{"compound": "BaMnAgP", "space_group": "P4/nmm", "method": "r²SCAN", "mean Bader atomic volume of barium [Å3]": 27.8, "mean Bader atomic volume of manganese [Å3]": 12.7, "mean Bader atomic volume of silver [Å3]": 27.9, "mean Bader atomic volume of phosphorus [Å3]": 27.2}
{"compound": "MnAl2Sb2(PO4)6", "space_group": "R-3", "method": "HSE06", "calculated band gap [eV]": 5.3}
{"compound": "Tl2NpTe3", "space_group": "C2/m, no. 12", "method": "r²SCAN+rVV10", "unsigned on-site spin magnetic moment (Np, w/ SOC) [Bohr magnetons]": 3.17}
{"compound": "AgBi2Se3Cl", "space_group": "P21/m, no. 11", "method": "r²SCAN+rVV10 shifted to the HSE06 gap", "n_∞": 3.57, "electronic part of the relative permittivity (ε_el)": 12.7, "index of refraction n for 589 nm light": 4.71, "long-wavelength birefringence": 0.519, "birefringence at a wavelength of 589 nm": 1.303, "photon energy hν at the 1 per micron onset of direct absorption [eV]": 1.69}
{"compound": "ordered LiInTe1.5Se0.5", "space_group": "C2, no. 5", "method": "r²SCAN+rVV10", "mean Bader atomic volume of lithium [Å3]": 4.0, "mean Bader atomic volume of indium [Å3]": 23.6, "mean Bader atomic volume of tellurium [Å3]": 49.9, "mean Bader atomic volume of selenium [Å3]": 41.9}
{"compound": "RbLi2TeCl", "space_group": "I4mm, no. 107", "method": "r²SCAN+rVV10", "calculated lowest direct bandgap [eV]": 2.80, "bandgap calculated with spin–orbit coupling (SOC) [eV]": 2.55}
{"compound": "Rb2MnTiS4", "space_group": "Fddd, no. 70", "method": "r²SCAN+rVV10", "Weiss temperature [K]": 15}
{"compound": "SrLaGaS4", "space_group": "P21/m, no. 11", "method": "r²SCAN+rVV10", "electron DOS effective mass [m_e]": 0.62, "effective density of states in the conduction band at 300 K [cm^-3]": 1.2e+19, "energy separation to the next conduction band [eV]": 1.03, "effective mass of holes [m_e]": 0.68, "m_dh* [m_e]": 1.3, "VB effective density of states at 300 K [cm^-3]": 3.9e+19}
{"compound": "LaAuIn", "space_group": "Pnma, no. 62", "method": "r²SCAN", "per-atom electron population of the occupied In(5s) states": 1.2, "occupied In 5s band centre relative to E_F [eV]": -5.60, "per-atom electron population of the occupied In(5p) states": 2.3, "occupied In 5p band centre relative to E_F [eV]": -2.07}
{"compound": "Sr2CoPN", "space_group": "P21/m, no. 11", "method": "r²SCAN", "electron DOS effective mass [m_e]": 6.4, "effective density of states in the conduction band at 300 K [cm^-3]": 4.1e+20, "spacing of the two lowest conduction bands in the spin channel of the CBM [eV]": 0.00, "effective mass of holes [m_e]": 3.6, "m_dh* [m_e]": 9.7, "VB effective density of states at 300 K [cm^-3]": 7.6e+20}
{"compound": "CuIn", "space_group": "P6/mmm, no. 191", "method": "r²SCAN", "N(E_F) [per eV per atom]": 0.32}
{"compound": "CaVF6", "space_group": "C2/m", "method": "r²SCAN+U", "hole effective mass at 27° from the a* axis [m_e]": 13, "m_h* along b [m_e]": 39}
{"compound": "Cr2(PO4)Br", "space_group": "P21/c, no. 14", "method": "r²SCAN+U", "slope of ln(magnetic moment) vs. ln(volume)": 0.07, "incompressibility K [GPa]": 64.7}
{"compound": "Cs3PbGe2Br9", "space_group": "P-3m1", "method": "r²SCAN shifted to the HSE06 gap+SOC", "calculated energy difference ΔE (absorption onset minus band gap) [eV]": 0.31, "photon energy hν at the 10 per micron onset of direct absorption [eV]": 1.95, "absorption coefficient at 589 nm from direct transitions [per μm]": 12, "theoretical maximum power conversion efficiency of a 0.5 μm thick solar cell from direct absorption [%]": 19.4}
{"compound": "C19H18O", "space_group": "Cc, no. 9", "method": "r²SCAN+rVV10", "shortest C–H bond length [Å]": 1.08, "shortest C–O bond length [Å]": 1.21, "C–C nearest-neighbor distance [Å]": 1.33}
{"compound": "Sr2Ni9Ga", "space_group": "Cmmm, no. 65", "method": "r²SCAN", "volume [Å³ per atom]": 14}
{"compound": "NiCoSe4", "space_group": "P21/c", "method": "r²SCAN", "modulus of the cobalt nuclear quadrupole coupling e²Qq/h [MHz]": 20.9, "frequency of the uppermost Co NQR line [MHz]": 4.35}
{"compound": "Ag3AsS4", "space_group": "I-42m", "method": "r²SCAN", "m_e* [m_e]": 0.18}
{"compound": "Ca2Au3As", "space_group": "Fmmm, no. 69", "method": "r²SCAN", "DOS(E_F) (with SOC) [per eV per atom]": 0.35}
{"compound": "T′-neodymium cuprate", "method": "r²SCAN+U", "Cu-site V_zz [×10²¹ V/m²]": -5.86, "EFG asymmetry parameter η at the Cu site": 0.00, "modulus of the copper nuclear quadrupole coupling e²Qq/h [MHz]": 31.2, "frequency of the uppermost Cu NQR line [MHz]": 15.6}
{"compound": "Y6RuI10", "space_group": "P-1, no. 2", "method": "r²SCAN+rVV10", "m_h* (∥ c) [m_e]": 0.77, "hole effective mass along a direction 24° from [110] [m_e]": 7.2, "hole effective mass along a direction 9° from [1−10] [m_e]": 15}
{"compound": "Hf4Ru5In", "space_group": "P4/mmm, no. 123", "method": "r²SCAN", "R at λ = 450 nm [%]": 48, "R at λ = 550 nm [%]": 48, "R at λ = 633 nm [%]": 50, "R at λ = 650 nm [%]": 50}
{"compound": "Cs3IrF6", "space_group": "C2/m, no. 12", "method": "r²SCAN+SOC", "r2SCAN+SOC band gap [eV]": 2.75}
{"compound": "Sc2ZrCuO", "space_group": "P4/mmm, no. 123", "method": "r²SCAN", "ħω_p [eV]": 3.27, "√⟨v_F²⟩ [×10⁵ m/s]": 3.82, "electrical resistivity times electron MFP [×10⁻¹⁶ Ω m²]": 18.3, "minimum plasma energy ħω_p [eV]": 2.67, "maximum Drude plasma frequency [eV]": 4.22, "resistivity–mean free path product along the best axis [×10⁻¹⁶ Ω m²]": 11.8}